With r²SCAN+rVV10, we obtain for Al2Pt (space group I4/mcm) a DOS near EF (about ±0.4 eV) of 0.362 states/eV per atom.
With vdW-DF3-opt1, we obtain for LaAuAl (space group Imm2) a DOS near EF (about ±0.4 eV) of 0.658 states/eV per atom.
With WC, we obtain for Zr8AgAuGa2 (space group P422) a DOS near EF (about ±0.4 eV) of 1.205 states/eV per atom.
Calculations on Ta2PdRu5Si4 (space group I4/mmm) with GGA-PBEsol yield a DOS near EF (about ±0.4 eV) of 0.455 states/eV per atom, a shear modulus (VRH average) of 93.42 GPa, a polycrystalline Young's modulus (Hill) of 250.0 GPa, a max. Γ phonon freq. (computed cell) of 398.6 cm^-1, a Hill-averaged Poisson ratio of 0.338 and a longitudinal sound velocity vl (polycrystalline) of 5.869 km/s.
Calculations on Ag3Zn2 (space group C2/m) with DFT-LDA yield a DOS near EF (about ±0.4 eV) of 0.254 states/eV per atom.
Calculations on Mg6La4CdAg (space group Fmm2) with HSE yield a DOS near EF (about ±0.4 eV) of 0.687 states/eV per atom.
Calculations on B3P2Bi (space group P3m1) (keeping the B3P2Sb lattice) with GGA-PBEsol yield a DOS near EF (about ±0.4 eV) of 0.096 states/eV per atom.
With HSEsol, we obtain for AlNb2W3 (space group P2/m) a DOS near EF (about ±0.4 eV) of 0.513 states/eV per atom.
With GGA-PBEsol, we obtain for cubic perovskite PbMoO3 (space group Pm-3m) a DOS near EF (about ±0.4 eV) of 0.452 states/eV per atom and a max. Γ phonon freq. (computed cell) of 679.5 cm^-1.
With rVV10, we obtain for TiZr3SeTe7 (space group Pm) a DOS near EF (about ±0.4 eV) of 0.418 states/eV per atom, a shear modulus (VRH average) of 19.22 GPa, a polycrystalline Young's modulus (Hill) of 47.74 GPa and a Hill-averaged Poisson ratio of 0.242.
Calculations on Sr2RuCdO6 (space group C2/m) with LAK yield a DOS near EF (about ±0.4 eV) of 0.360 states/eV per atom, a degree of spin polarisation around EF of 94.56 % and a largest atomic spin magnetic moment of 1.595 μB.
With GGA-PBEsol, we obtain for ZrP (space group Fm-3m) a DOS near EF (about ±0.4 eV) of 0.433 states/eV per atom.
Calculations on ScPdCuNi3 (space group R3m) with HSE yield a DOS near EF (about ±0.4 eV) of 0.560 states/eV per atom, a max. Γ phonon freq. (computed cell) of 355.3 cm^-1 and an enthalpy of mixing ΔH_mix from the F-43m end members ScPdNi4 and ScPdCu4 of -6.401 meV per atom.
With r²SCAN+D3(BJ)-ATM, we obtain for Ti2Mo2S5Te3 (space group P3m1) (under uniaxial strain of +2.25% in the [1-100] direction) a DOS near EF (about ±0.4 eV) of 0.391 states/eV per atom, a total energy per atom referenced to zero strain of 3.086 meV per atom and a σ (uniaxial, tension positive) of 2.294 GPa.
With HSE, we obtain for Sn3Hg2PbS6 (space group P-31m) a DOS near EF (about ±0.4 eV) of 0.246 states/eV per atom and a max. Γ phonon freq. (computed cell) of 304.1 cm^-1.
Calculations on Sr4Sc4In3Ga (space group I4mm) (-2% uniaxial strain along [110]) with optB88-vdW yield a DOS near EF (about ±0.4 eV) of 0.783 states/eV per atom.
Calculations on SrCu2O3 (space group Pmmn) (-1% uniaxial strain along [001]) with BEEF-vdW yield a DOS near EF (about ±0.4 eV) of 0.328 states/eV per atom, a total energy per atom referenced to zero strain of 0.528 meV per atom and a σ (uniaxial, tension positive) of -0.917 GPa.
With HSE, we obtain for Nb3V2Ge (space group Cmmm) a DOS near EF (about ±0.4 eV) of 0.716 states/eV per atom, a max. Γ phonon freq. (computed cell) of 283.9 cm^-1 and an enthalpy of mixing ΔH_mix from the Cmmm end members V5Ge and Nb5Ge of 38.42 meV per atom.
Calculations on CuIr3 (space group Cmmm) with optB88-vdW yield a DOS near EF (about ±0.4 eV) of 1.321 states/eV per atom.
Calculations on Cu3Sn (space group Pm-3m) with MS2 yield a DOS near EF (about ±0.4 eV) of 0.282 states/eV per atom.
With WC, we obtain for PdNi2AgSn2 (space group Cmmm) a DOS near EF (about ±0.4 eV) of 0.512 states/eV per atom.
With HSE, we obtain for Cu4Ni2Sn3Sb3 (space group R32) (+3% biaxial strain parallel to (11-20)) a DOS near EF (about ±0.4 eV) of 0.335 states/eV per atom and a mean in-plane normal stress in the tension-positive convention of 3.332 GPa.
Calculations on Y4Co4Si3Ge (space group I4mm) with GGA-PBEsol yield a DOS near EF (about ±0.4 eV) of 0.881 states/eV per atom, a shear modulus (VRH average) of 58.53 GPa, a polycrystalline Young's modulus (Hill) of 147.7 GPa, a max. Γ phonon freq. (computed cell) of 362.0 cm^-1, an enthalpy of mixing ΔH_mix from the P4/nmm end members YCoSi and YCoGe of 1.295 meV per atom and a Hill-averaged Poisson ratio of 0.262.
With M11-L, we obtain for Mo4S7Te (space group R3m) a DOS near EF (about ±0.4 eV) of 0.625 states/eV per atom.